Q: What does r²SCAN give for Ag12In3Sn (P4/mmm)?
A: The states at the Fermi level per eV per atom of its element (Ag 4d) is 0.048, the states at the Fermi level per eV per atom of its element (In 5s) is 0.10, the states at the Fermi level per eV per atom of its element (In 5p) is 0.55, the states at the Fermi level per eV per atom of its element (Sn 5s) is 0.094 and the states at the Fermi level per eV per atom of its element (Sn 5p) is 0.65.

Q: What does r2SCAN+U give for NiPtNbO6 (P42nm)?
A: The states at the Fermi level per eV per atom of its element (Ni 3d) is 0.20, the states at the Fermi level per eV per atom of its element (Pt 5d) is 0.75, the states at the Fermi level per eV per atom of its element (Nb 4d) is 0.075 and the states at the Fermi level per eV per atom of its element (O 2p) is 0.27.

Q: What does r²SCAN give for Sr2RhAu3Sn4 (P-4m2)?
A: The states at the Fermi level per eV per atom of its element (Sr 4d) is 0.44, the states at the Fermi level per eV per atom of its element (Rh 4d) is 0.94, the states at the Fermi level per eV per atom of its element (Au 5d) is 0.12, the states at the Fermi level per eV per atom of its element (Sn 5s) is 0.085 and the states at the Fermi level per eV per atom of its element (Sn 5p) is 0.50.

Q: What does r²SCAN give for Ca5Rh3 (P63/mcm)?
A: The states at the Fermi level per eV per atom of its element (Ca 3d) is 0.25 and the states at the Fermi level per eV per atom of its element (Rh 4d) is 0.33.

Task: estimate the r²SCAN result for LaZnGeF (P4/nmm).
Answer: states at the Fermi level per eV per atom of its element (La 5d) 0.078, states at the Fermi level per eV per atom of its element (La 4f) 0.041, states at the Fermi level per eV per atom of its element (Zn 3d) 0.006, states at the Fermi level per eV per atom of its element (Ge 4s) 0.001, states at the Fermi level per eV per atom of its element (Ge 4p) 0.12 and states at the Fermi level per eV per atom of its element (F 2p) 0.004

Q: What does r²SCAN give for Sc5GaSb3 (Pnma)?
A: The states at the Fermi level per eV per atom of its element (Sc 3d) is 1.17, the states at the Fermi level per eV per atom of its element (Ga 4s) is 0.006, the states at the Fermi level per eV per atom of its element (Ga 4p) is 0.11, the states at the Fermi level per eV per atom of its element (Sb 5s) is 0.006 and the states at the Fermi level per eV per atom of its element (Sb 5p) is 0.059.

Task: estimate the r²SCAN result for YRuRh2B (P4/mmm).
Answer: states at the Fermi level per eV per atom of its element (Y 4d) 0.11, states at the Fermi level per eV per atom of its element (Ru 4d) 0.96, states at the Fermi level per eV per atom of its element (Rh 4d) 0.68 and states at the Fermi level per eV per atom of its element (B 2p) 0.044

Q: What does r²SCAN give for RuO2 (P21/c)?
A: The states at the Fermi level per eV per atom of its element (Ru 4d) is 0.45 and the states at the Fermi level per eV per atom of its element (O 2p) is 0.12.

Q: What does r²SCAN give for SrPt2InGe (P21/m)?
A: The states at the Fermi level per eV per atom of its element (Sr 4d) is 0.43, the states at the Fermi level per eV per atom of its element (Pt 5d) is 0.29, the states at the Fermi level per eV per atom of its element (In 5s) is 0.051, the states at the Fermi level per eV per atom of its element (In 5p) is 0.56, the states at the Fermi level per eV per atom of its element (Ge 4s) is 0.067 and the states at the Fermi level per eV per atom of its element (Ge 4p) is 0.45.

Q: What does r²SCAN give for MnFeB (Cmcm)?
A: The states at the Fermi level per eV per atom of its element (Mn 3d) is 0.62, the states at the Fermi level per eV per atom of its element (Fe 3d) is 0.50 and the states at the Fermi level per eV per atom of its element (B 2p) is 0.094.

Q: What does r²SCAN give for Sc5Ni2In4 (Pbam)?
A: The states at the Fermi level per eV per atom of its element (Sc 3d) is 0.61, the states at the Fermi level per eV per atom of its element (Ni 3d) is 0.23, the states at the Fermi level per eV per atom of its element (In 5s) is 0.022 and the states at the Fermi level per eV per atom of its element (In 5p) is 0.26.

Task: estimate the r²SCAN result for MgHf2Cu6 (P6/mmm).
Answer: states at the Fermi level per eV per atom of its element (Hf 5d) 1.17 and states at the Fermi level per eV per atom of its element (Cu 3d) 0.10